ZrO2:Sr (Pca2₁, 6.25% cation-site substitution, 3.12% of O sites vacant for charge balance), coherently strained (001) film, +2% biaxial, disorder represented by one Zr30Sr2O62 quasirandom cell, single ferroelectric domain, 1-axis long, 3-axis parallel to the fluorite-referenced polarization; LDA (remark: not checked against measurements); e33: -2.14 C m⁻²; e31: -1.73 C m⁻²; e32: -2.04 C m⁻²; e15: -0.42 C m⁻²; e24: 0.49 C m⁻²
Pca2_1 HfO2:(Gd,Ti) with 6.25% Gd and 3.12% Ti on the cation sublattice and 1.56% charge-compensating V_O on the O sublattice, mechanically free, single Hf29Gd2TiO63 SQS, monodomain, long axis as 1, polarization as 3, sign of P taken from the fluorite reference; r2SCAN+rVV10 (remark: not checked against measurements); e33: -1.18 C m⁻²; e31: -1.46 C m⁻²; e32: -1.29 C m⁻²; e15: -0.17 C m⁻²; e24: 0.69 C m⁻²
Hf0.5Zr0.5O2:Ga (Pca2₁, 6.25% cation-site substitution, 1.56% of O sites vacant for charge balance), coherently strained (111) film, +2% biaxial, disorder represented by one Hf15Zr15Ga2O63 quasirandom cell, single ferroelectric domain, 1-axis long, 3-axis parallel to the fluorite-referenced polarization; r2SCAN+rVV10 (remark: not checked against measurements; functionals disagree widely); e33: -1.42 C m⁻²
ZrO2:Lu (Pca2₁, 6.25% cation-site substitution, 1.56% of O sites vacant for charge balance), mechanically free, single Zr30Lu2O63 SQS, monodomain, long axis as 1, polarization as 3, sign of P taken from the fluorite reference; r2SCAN (remark: not checked against measurements); e33: -1.24 C m⁻²; e31: -1.50 C m⁻²; e32: -1.69 C m⁻²; e15: -0.23 C m⁻²; e24: 0.71 C m⁻²